Calculated properties

| formula | system | functional | remark | ²H quadrupole coupling C_Q (eQV_zz/h) [MHz] | asymmetry parameter η of the electric field gradient tensor |
|---|---|---|---|---|---|
| a-InZnO (In:Zn = 1:1) | H atom (of a hydroxyl; nearest O at 0.972 and 1.94 Å; its O has Zn at 2.06 Å (which has 5 O), Zn at 2.14 Å (6 O), In at 2.18 Å (6 O)) at interstitial H (charge +1; as a hydroxyl; nearest metals Zn at 2.5 Å, Zn at 2.5 Å, Zn at 2.5 Å, In at 2.7 Å and In at 2.8 Å) | LAK on r2SCAN geometries | such values missed their lab check, which had only other elements; a learned potential made the glass; includes a lasting rearrangement of the glass | 0.268 | 0.01 |
| amorphous Ga-Zn oxide (Ga:Zn = 1:2) | H atom (neighbours Zn at 1.64 Å (which has 3 O), Zn at 1.67 Å (3 O); nearest O at 2.89 and 2.89 Å) at an O vacancy holding two H (charge +2; as one H on metal and a hydroxyl; the missing O was bonded to 1 Ga and 3 Zn; nearest metals Zn at 1.7 Å, Zn at 2.0 Å, Zn at 2.9 Å, Ga at 3.0 Å and Zn at 3.1 Å) | HSE06 on r2SCAN geometries | such values missed their lab check, which had only other elements; a learned potential made the glass; includes a lasting rearrangement of the glass; the sign means little, as η is near 1 | 0.049 | 1 |
| amorphous In-Ga-Zn-O (In:Ga:Zn = 1:3:6) | H atom (neighbours Ga at 1.61 Å (which has 3 O), Zn at 2.08 Å (4 O); nearest O at 2.59 and 2.67 Å) at an O vacancy holding one H (charge +1; as H on metal; the missing O was bonded to 2 Ga and 2 Zn; nearest metals Zn at 1.8 Å, Ga at 1.9 Å, Ga at 2.4 Å, Zn at 2.4 Å and Ga at 3.5 Å) | LAK on r2SCAN geometries | such values missed their lab check, which had only other elements; a learned potential made the glass | 0.068 | 0.16 |
| amorphous In-Ga-Zn-O (In:Ga:Zn = 2:3:1) | H atom (of a hydroxyl; nearest O at 1.043 and 1.41 Å; its O has Ga at 1.83 Å (which has 4 O), In at 2.15 Å (6 O)) at interstitial H (charge -1; as a hydroxyl; nearest metals Ga at 2.4 Å, Ga at 2.5 Å, In at 2.6 Å, Ga at 2.8 Å and In at 3.2 Å) | LAK on r2SCAN geometries | such values missed their lab check, which had only other elements; a learned potential made the glass; the structure isn't a minimum in HSE06; metals trap two of the electrons, and in HSE06 such forms are almost never as stable as charge +1 | 0.110 | 0.27 |
| amorphous In-Ga-Zn oxide (In:Ga:Zn = 1:1:2) | H atom (neighbours Ga at 1.55 Å (which has 3 O), In at 2.09 Å (3 O); nearest O at 2.81 and 2.84 Å) at an O vacancy holding one H (charge -1; as H on metal; the missing O was bonded to 1 In, 1 Ga and 1 Zn; nearest metals Ga at 1.7 Å, In at 2.2 Å, Zn at 2.4 Å, Zn at 3.1 Å and Zn at 3.2 Å) | HSE06 on r2SCAN geometries | such values missed their lab check, which had only other elements; a learned potential made the glass; it may ionize in a larger cell; metals trap two of the electrons, and in HSE06 such forms are almost never as stable as charge +1 | 0.096 | 0.04 |
| amorphous In-Ga-Zn oxide (In:Ga:Zn = 2:1:2) | H atom (neighbours In at 1.75 Å (which has 5 O); nearest O at 2.57 and 2.79 Å) at an O vacancy holding two H (charge +2; as one H on metal and a hydroxyl; the missing O was bonded to 2 In and 1 Zn; nearest metals In at 1.8 Å, Zn at 2.5 Å, Zn at 2.7 Å, In at 2.8 Å and Zn at 3.2 Å) | HSE06 on r2SCAN geometries | such values missed their lab check, which had only other elements; a learned potential made the glass; the structure isn't a minimum in HSE06; includes a lasting rearrangement of the glass | 0.055 | 0.15 |
| a-GaZnO (Ga:Zn = 2:1) | H atom (of a hydroxyl; nearest O at 0.974 and 1.95 Å; its O has Zn at 1.91 Å (which has 4 O), Ga at 2.03 Å (5 O)) at interstitial H (charge +1; as a hydroxyl; nearest metals Zn at 2.4 Å, Zn at 2.5 Å, Ga at 2.6 Å, Zn at 2.7 Å and Ga at 3.0 Å) | HSE06 on r2SCAN geometries | such values missed their lab check, which had only other elements; a learned potential made the glass; includes a lasting rearrangement of the glass | 0.264 | 0.06 |
| a-InZnO (In:Zn = 2:1) | H atom (neighbours In at 1.92 Å (which has 5 O), In at 1.95 Å (4 O); nearest O at 2.67 and 2.70 Å) at an O vacancy holding one H (charge -1; as H on metal; the missing O was bonded to 3 In; nearest metals In at 1.7 Å, In at 1.9 Å, In at 2.2 Å, In at 3.3 Å and In at 3.7 Å) | LAK on r2SCAN geometries | such values missed their lab check, which had only other elements; a learned potential made the glass; it may ionize in a larger cell; metals trap two of the electrons, and in HSE06 such forms are almost never as stable as charge +1 | -0.033 | 0.87 |
| a-GaZnO (Ga:Zn = 1:1) | H atom (neighbours Ga at 1.54 Å (which has 3 O); nearest O at 2.24 and 2.56 Å) at interstitial H (charge -1; as H on metal; nearest metals Ga at 1.5 Å, Zn at 2.8 Å, Zn at 2.9 Å, Ga at 3.1 Å and Ga at 3.2 Å) | HSE06 on r2SCAN geometries | such values missed their lab check, which had only other elements; a learned potential made the glass; usually not the lowest form at this charge | 0.074 | 0.05 |
| amorphous In-Ga-Zn-O (In:Ga:Zn = 1:3:2) | H atom (neighbours Ga at 1.88 Å (which has 5 O), In at 1.89 Å (5 O), Zn at 1.96 Å (4 O); nearest O at 2.33 and 2.44 Å) at interstitial H (charge -1; as H on metal; nearest metals In at 1.9 Å, Ga at 1.9 Å, Zn at 2.0 Å, Ga at 3.1 Å and Ga at 3.3 Å) | HSE06 on r2SCAN geometries | such values missed their lab check, which had only other elements; a learned potential made the glass; usually not the lowest form at this charge | -0.041 | 0.65 |
| amorphous In-Ga-Zn-O (In:Ga:Zn = 4:1:1) | H atom (neighbours Zn at 1.75 Å (which has 3 O), In at 1.84 Å (5 O); nearest O at 2.51 and 2.82 Å) at interstitial H (charge -1; as H on metal; nearest metals Zn at 1.8 Å, In at 1.8 Å, Zn at 3.2 Å, Ga at 3.4 Å and Ga at 3.7 Å) | r²SCAN | such values missed their lab check, which had only other elements; a learned potential made the glass; usually not the lowest form at this charge; includes a lasting rearrangement of the glass | 0.065 | 0.20 |
| a-InGaO (In:Ga = 2:1) | H atom (of a hydroxyl; nearest O at 0.974 and 1.72 Å; its O has In at 2.09 Å (which has 4 O), In at 2.35 Å (7 O), In at 2.53 Å (6 O)) at interstitial H (charge -1; as a hydroxyl; nearest metals Ga at 2.3 Å, In at 2.4 Å, In at 2.5 Å, In at 2.7 Å and In at 2.8 Å) | r²SCAN | such values missed their lab check, which had only other elements; a learned potential made the glass; it may ionize in a larger cell; metals trap two of the electrons, and in HSE06 such forms are almost never as stable as charge +1 | 0.256 | 0.06 |